According to LAK ΔSCF on r²SCAN geometries, an O atom (neighbours Ga at 1.84 Å (which has 4 O), In at 2.12 Å (5 O), In at 2.16 Å (5 O); 3.27 Å from the defect) at an O vacancy with one H 3.4 Å away (charge -1; as H on metal; the missing O was bonded to 3 In and 1 Ga; the metals nearest to the vacant site are Ga at 1.5 Å, Zn at 1.9 Å, Ga at 2.2 Å, Zn at 3.2 Å and Ga at 3.3 Å) in amorphous-phase InGaZnO₄ (remark: not checked against measurements; a learned potential made the glass; metals trap two of the electrons, and in HSE06 such forms are almost never as stable as charge +1; without the cell's charged background, about 0.2 eV higher per unit of positive charge) has a XPS chemical shift ΔEb of the O 1s level relative to its mean in the defect-free film of -0.05 eV.
According to HSE06 ΔSCF, an O atom (bonded to 2 Al at 1.70 to 1.81 Å with an angle of 156°; 4.7 Å from the defect's centre; 3.7 Å into the amorphous Al2O3 from the other interface) at an O vacancy (charge 0; 5.2 Å into the amorphous Al2O3 from the interface) in a stack of amorphous Al2O3 on amorphous InGa3Zn2O8 (remark: atoms' shifts narrowly missed their lab check; one small model of the interface) has an oxygen 1s binding energy minus its average over the interior of the amorphous Al₂O₃ lacking the defect of -1.50 eV.
According to HSE06 ΔSCF on r²SCAN geometries, the Hᵢ–S_O pair in monoclinic HfO₂ [No. 14] (charge +3, on the O site with 3 Hf at 2.04 to 2.14 Å, atom: O with 1 H at 0.98 Å, 3 Hf at 2.23 to 2.29 Å, 1 O at 2.55 Å and 1 S at 2.61 Å, 1.0 Å from the defect) (remark: such values missed their lab check) has a ΔEB(O 1s) relative to the same site in the perfect lattice of 2.56 eV and an O 1s core-level binding energy shift relative to the average over O sites in the perfect crystal of 2.30 eV.
At the LAK ΔSCF on r²SCAN geometries level, a random atom in amorphous In-Ga-Zn-O (In:Ga:Zn = 3:1:1) (no defects) (remark: not checked against measurements; a learned potential made the glass) shows a mean core-level binding-energy shift ΔEB of O 1s (5 sites bonded to 2 In and 2 Zn, zero at the O average of the defect-free film) of -0.37 eV, an average O 1s chemical shift for oxygen bonded to 3 In (9 sites, relative to the mean oxygen binding energy in the defect-free film) of -0.37 eV, a mean core-level binding-energy shift ΔEB of O 1s (9 sites bonded to 3 In and 1 Ga, zero at the O average of the defect-free film) of 0.30 eV, a mean core-level binding-energy shift ΔEB of O 1s (5 sites bonded to 3 In and 1 Zn, zero at the O average of the defect-free film) of -0.09 eV, an average O 1s chemical shift for oxygen bonded to 4 In (6 sites, relative to the mean oxygen binding energy in the defect-free film) of 0.01 eV and a Zn 2p XPS binding-energy shift from the element's mean in the defect-free film (16-site average) of 0.11 eV.
According to r²SCAN ΔSCF on HSE06 geometries, an O atom (bonded to 1 C at 1.45 Å and 1 Si at 1.64 Å with an angle of 124°; 3.1 Å from the defect's centre; 1.1 Å into the amorphous SiO2 from the interface) at interstitial H (charge 0; spin moment 1 μB; 0.1 Å into the 4H-SiC from the interface) in a stack of SiO2 on 4H-SiC(1-100) (remark: atoms' shifts narrowly missed their lab check; one small model of the interface; the mean of any spin-split line) has an O 1s CLS vs. the same atom with the defect absent of 0.10 eV.
At the HSE06 ΔSCF on r²SCAN geometries level, an O atom (neighbours Ga at 1.86 Å (which has 4 O), Zn at 1.93 Å (4 O), In at 2.13 Å (3 O); 2.64 Å from the defect) at an O vacancy (charge 0; the missing O was bonded to 1 In and 2 Zn; nearest metals Zn at 1.6 Å, Zn at 1.7 Å, In at 1.8 Å, Zn at 2.8 Å and In at 3.0 Å) in amorphous In-Ga-Zn-O (In:Ga:Zn = 1:1:4) (remark: not checked against measurements; a learned potential made the glass) shows a XPS chemical shift ΔEb of the O 1s level relative to its mean in the defect-free film of -0.45 eV.
According to HSE06 ΔSCF on r²SCAN+rVV10 geometries, a surface O atom (bonded to 3 La, and to Hf of the adsorbate; 1.0 Å below the adsorbate-free surface's top heavy atom) beside the adsorbed product of the step O-Hf(C5H5)(NMe2)2* + H2O → O-Hf(C5H5)(NMe2)(OH)* + HNMe2 (earlier: HfCp(NMe2)3 binds at O-H and loses NMe2 as HNMe2) on hydroxyl-covered hexagonal La₂O₃(0001) bearing 10.0 OH groups per square nanometer (areal coverage of 0.83 per square nanometer) (remark: its lab check passed, but had no case like this; one of several forms of this termination; the surface is metastable, as it has a lower form; the substrate's O line converged slowly; the product may have lower forms; a little less sure, as it converged slowly) has an O 1s BE shift from the substrate signal of 0.58 eV.
At the r²SCAN ΔSCF level, a hydroxyl's O at interstitial H (charge -1; with two electrons trapped on metals) in amorphous In-Ga-Zn-O (In:Ga:Zn = 3:2:1) (remark: a learned potential made the glass; without the cell's charged background, about 0.2 eV higher per unit of positive charge; most sites may ionize in a larger cell; some sites aren't minima in HSE06; some sites include a lasting rearrangement of the glass; most sites are probably less stable than at charge +1) shows an O 1s XPS binding-energy shift from the element's mean in the defect-free film (32-site average) of 1.14 eV, an O 1s binding energy minus its mean over O atoms in the defect-free film, lowest of 32 sites of 0.41 eV, a highest of 32 site-resolved oxygen 1s binding-energy shifts, with the oxygen mean in the defect-free film taken as zero of 2.40 eV, a mean core-level binding-energy shift ΔEB of O 1s (9 sites bonded to 2 In and 1 Ga, zero at the O average of the defect-free film) of 1.27 eV, a mean core-level binding-energy shift ΔEB of O 1s (3 sites bonded to 2 In and 1 Zn, zero at the O average of the defect-free film) of 1.23 eV and an average O 1s chemical shift for oxygen bonded to 3 In (3 sites, relative to the mean oxygen binding energy in the defect-free film) of 1.07 eV.
At the HSE06 ΔSCF on r²SCAN+rVV10 geometries level, an O atom (in C4H10AlO; bonded to C and Al) of the adsorbed product of the step O-H* + AlMe2(OiPr) → O-AlMe(OiPr)* + CH4 on Ge(100)-(2×1) with every dimer capped by one OH and one H, the OH groups aligned on one side of the row (areal coverage of 0.78 per square nanometer) (remark: not checked against measurements; the product may have lower forms) shows an O 1s core-level shift with respect to O bound to C and Al in gaseous dimethylaluminum isopropoxide of -1.73 eV.
According to PBEsol ΔSCF on HSE06 geometries, an O atom (bonded to 3 Al at 1.79 to 1.85 Å; 2.5 Å from the defect's centre; 1.0 Å into the amorphous Al2O3 from the interface at the N face (000-1) of GaN) at an N vacancy (charge +3; 0.9 Å into the GaN from the interface at the N face (000-1) of GaN) in a stack of GaN(0001)–Al₂O₃ interface structure (remark: atoms' shifts narrowly missed their lab check; one small model of the interface; the glass has partly ordered) has an oxygen 1s binding energy minus its average over the interior of the amorphous Al₂O₃ lacking the defect of 1.69 eV, an O 1s binding energy shift due to initial-state effects, relative to the line averaged over the interior of the amorphous Al₂O₃ before the defect is introduced of 2.00 eV and an O 1s CLS, screening part (ref. mean line inside defect-free a-Al₂O₃) of -0.31 eV.
At the LAK ΔSCF on r²SCAN geometries level, an O atom (neighbours Zn at 2.08 Å (which has 5 O), In at 2.10 Å (6 O), In at 2.14 Å (6 O), In at 2.30 Å (6 O)) in amorphous In-Ga-Zn-O (In:Ga:Zn = 4:1:1) (sample 5, generated by quenching, no defect introduced) (remark: not checked against measurements; a learned potential made the glass) shows a XPS chemical shift ΔEb of the O 1s level relative to its mean in the defect-free film of -0.37 eV.
At the LAK ΔSCF on r²SCAN geometries level, an O atom (bonded to 2 Hf at 1.89 to 2.12 Å and 1 Ta at 2.22 Å; 3.1 Å from the defect's centre; 2.0 Å into the monoclinic HfO2(001) from the electrode's outer plane) at Cl on O's site (2.2 Å into the monoclinic HfO2(001) from the electrode's outer plane) in a stack of monoclinic HfO2(001) between TaN(001) electrodes (remark: atoms' shifts narrowly missed their lab check; one small model of the interface; the stack has a lower, rebuilt form) shows an O 1s CLS vs. the same atom with the defect absent of 0.56 eV.
At the HSE06 ΔSCF on r²SCAN geometries level, an O atom (neighbours Ga at 1.90 Å (which has 5 O), Zn at 1.91 Å (3 O), Zn at 2.08 Å (5 O), In at 2.63 Å (7 O); 2.97 Å from the defect) at interstitial H (charge -1; as H on metal; nearest metals Zn at 1.6 Å, Zn at 1.8 Å, Ga at 2.5 Å, Zn at 3.1 Å and In at 3.2 Å) in amorphous In-Ga-Zn-O (In:Ga:Zn = 1:3:6) (remark: not checked against measurements; a learned potential made the glass; usually not the lowest form at this charge; without the cell's charged background, about 0.2 eV higher per unit of positive charge) shows a XPS chemical shift ΔEb of the O 1s level relative to its mean in the defect-free film of -0.82 eV.
According to LAK ΔSCF on r²SCAN geometries, an O atom (neighbours In at 2.05 Å (which has 4 O), In at 2.28 Å (6 O), In at 2.29 Å (6 O), In at 2.56 Å (7 O); 3.61 Å from the defect) at an O vacancy holding two H (charge 0; as two H on metals; the missing O was bonded to 3 In and 1 Ga; nearest metals In at 1.9 Å, In at 2.1 Å, Ga at 2.4 Å, In at 2.5 Å and In at 3.9 Å) in amorphous InGaO_x (In/Ga = 1/1) (remark: not checked against measurements; a learned potential made the glass) has a XPS chemical shift ΔEb of the O 1s level relative to its mean in the defect-free film of -0.43 eV.
According to HSE06 ΔSCF on r²SCAN geometries, a hydroxyl's O at an O vacancy holding two H (charge +2) in amorphous In-Ga-Zn-O (In:Ga:Zn = 1:4:1) (remark: a learned potential made the glass; without the cell's charged background, about 0.2 eV higher per unit of positive charge; some sites aren't minima in HSE06; some sites include a lasting rearrangement of the glass) has an O 1s XPS binding-energy shift from the element's mean in the defect-free film (9-site average) of 1.42 eV, an O 1s binding energy minus its mean over O atoms in the defect-free film, lowest of 9 sites of 0.87 eV and a highest of 9 site-resolved oxygen 1s binding-energy shifts, with the oxygen mean in the defect-free film taken as zero of 1.88 eV.
At the HSE06 ΔSCF on r²SCAN geometries level, the Si_Ge–F_O pair in tetragonal GeO₂ (charge +1, atom: O with 1 Si at 1.70 Å and 2 Ge at 1.89 Å, 1.7 Å from the defect) (remark: such values missed their lab check) shows an O 1s core-level shift relative to the perfect crystal of 0.85 eV.